DFT results

Q: What does r2SCAN ΔSCF on r2SCAN+rVV10 geometries give for a surface Si atom (bonded to 2 Si and 4 Ti, and to Si of the adsorbate; 0.1 Å above the adsorbate-free surface's top heavy atom) beside reacted SiHCl3 (split into Cl2HSi (on Si and Ti) and Cl (on Ti)) on clean C54 TiSi2(001) surface (areal coverage of 0.64 per square nanometer) (remark: its lab check passed, but had no case like this; the thin slab distorts; the surface is metastable, as it has a lower form; other products may be lower)?
A: The Si 2p3/2 BE (vs. E_F, one-point calibration to experiment) is 99.37 eV, the XPS chemical shift of Si 2p3/2 from the substrate component is 0.40 eV, the Si 2p3/2 CLS in the initial-state approximation, relative to the substrate peak is 0.38 eV and the final-state (screening) contribution to the Si 2p3/2 binding energy shift from the substrate line is 0.02 eV.

Q: What does r2SCAN+rVV10 give for the reaction BuSH → C4H9S* + H* (by C-H scission; BuSH = butanethiol) on clean ruthenium (10-10) surface (slab cell with a surface area of 0.92 nm²) (remark: its electronic state is in doubt; r2SCAN+rVV10's magnetism here may be an artefact)?
A: The Bader charge of the reacting Ru atom at the transition state is 0.10 e, the Bader charge of the reacting C atom at the transition state is -0.17 e and the Bader charge of the reacting H atom at the transition state is -0.06 e.

Q: What does transition-state theory on ωB97M-V//PBE0-D3(BJ) give for the gas-phase reaction In(OMe)3 + H2O → In(OH)(OMe)2 + MeOH (remark: not checked against measurements; the saddle lies below the separated products; the reactants first form a complex; the barrier from the reactants' complex may be much higher)?
A: The log10(k′/s⁻¹), with k′ the pseudo-first-order rate constant at 100 Pa co-reactant and 400 °C is 6.6.

Task: estimate the r2SCAN+rVV10 result for HfO2 with the monoclinic P21/c structure, Mg acceptors on 3.12% of the cation sublattice, O-site vacancies (1.56%) providing charge compensation (ε_xx = ε_yy = 0% referred to the polar phase's (111) plane, this phase's own lowest-energy orientation, one SQS realization, Hf31MgO63) (remark: the monoclinic phase is strongly distorted).
Answer: cell volume per cation 34.83 Å3 and mean in-plane stress (tensile positive) 2.9 GPa